Computed values

Formula & Space group & Theory & Energy of mixing from Ba3MoO6 and Ba3WO6 in the R-3 structure [meV/atom] \\
\hline
Ba₆MoWO₁₂ & R3̄ & vdW-DF3-opt1 & 0.820 \\